DFT results

Ga₅Al₃Sb₈ (Amm2, No. 38), neutral Ga-site vacancy (site 2 of 3), 32 atoms per supercell, pure elements as reference by DFT (r2SCAN) (remark: doubtful) => energy of formation 2.63 eV
Na2SnGeF4Br2 (Pm) by hybrid DFT (HSE06) => heat of formation -2.02 eV atom⁻¹
SrRuGa, (101) film, thickness t ≈ 8 Å (ordered-cell indices) by DFT (PBEsol) => electron work function 3.72 eV
IrCoAl₂, (110) film, around 10 Å in thickness by DFT (PBEsol) => magnetic moment per atom 0.00 μB/atom
Sc₄RuInGa₂ (R-3m, No. 166) by OFR2 => electronic density of states near the Fermi level (within about 0.4 eV) 0.441 states/eV per atom
Hf₃TiIn₂Al₂ (I4mm, No. 107) by DFT (r2SCAN) => electronic density of states near the Fermi level (within about 0.4 eV) 0.637 states/eV per atom, VRH shear modulus G 60.81 GPa, Young's modulus E in the Hill approximation 154.3 GPa, ΔE_mix vs. P4/mmm Ti₂InAl and P4/mmm Hf₂InAl 4.851 meV per atom, isotropic Poisson ratio (VRH) 0.269, longitudinal sound speed in the polycrystalline material 4.547 km/s
Ba₃Au₃In₆SiGe₂ (Fmm2, No. 42) by DFT (PBEsol) => computed band gap 0.00 eV
Ba3Sc2NbO9 (P-3m1), neutral Ba vacancy (site 2 of 2), 30-atom cell, from the pure elements by DFT (PBEsol) => energy of formation 9.36 eV
Hf₂Te₃Se₅ (Pm, No. 6) by hybrid DFT (HSE06) => average volume per atom 27.4 A^3/atom
Y₃Sc₇ (C2/m, No. 12), (010)-oriented surface, 4.7 Å thick film by HISS => electron work function 2.54 eV
FeGa (R-3m, No. 166), Au atom occupying a Fe lattice site (site 1 of 3), 1-in-13 replacement by PBEsol+DMFT => largest local d moment surviving at long times in the paramagnet 1.608 μB, largest instantaneous d-shell magnetic moment 2.218 μB
Ti5TaC5 (P-1), neutral Ta interstitial, 33-atom cell by DFT (PBEsol) => electronic density of states near the Fermi level (within about 0.4 eV) 0.322 states/eV per atom
Ba₄Si₂Te₅S₃ (P1, No. 1) by TASK => conduction-band effective mass 0.69 m₀
MgPd2Ga (Fm-3m) by DFT (PBEsol) => average volume per atom 14.7 A^3/atom
ZrSnO₄ (C2/c, No. 15) by hybrid DFT (HSE06) => average volume per atom 11.4 A^3/atom
Y6AlTe2 (P-62m), (10-10) surface, 21.3 Å film by DFT (LDA) => electron work function 3.32 eV
Au₂Ag₃In₂ (C2/m, No. 12), (001)-oriented surface, 13.1 Å thick film by hybrid DFT (HSE06) => electron work function 4.10 eV
Ga₂Al₃P₄As (Imm2, No. 44), neutral Al-site vacancy (site 1 of 3), 30 atoms per supercell, pure elements as reference by hybrid DFT (HSE06) (remark: doubtful: it includes the strain energy of another functional's geometry) => energy of formation 5.62 eV
Ti2AgAl3 (Cmmm), (010) surface, 6.2 Å film by PET-OMat-S (machine-learned potential) => surface energy per unit area 1.73 J m⁻²
TiCo₂NiSi₂ (Pmn2₁, No. 31), neutral Co-site vacancy (4-fold site), 24 atoms per supercell by TM => electronic density of states near the Fermi level (within about 0.4 eV) 0.709 states/eV per atom
Mg₂YBiO₆ (R3, No. 146), Sn atom occupying a Bi lattice site, 1-in-4 replacement by DFT (r2SCAN) => total spin moment ms of the cell 1 μB, largest local magnetic moment (spin contribution) 0.174 μB
Pt₆Zn₈Al (R-3, No. 148) by DFT (PBEsol) (remark: without LO-TO splitting) => top zone-centre optical mode 340 cm⁻¹
Cu4As (I4/m), (110) surface, 12.3 Å film by DFT (PBEsol) => electronic density of states near the Fermi level (within about 0.2 eV) 0.263 states/eV per atom
Ga2Al5As7 (R3m), neutral As vacancy (site 2 of 7), 42-atom cell, from the pure elements by PET-OMat-S (machine-learned potential) => energy of formation 2.95 eV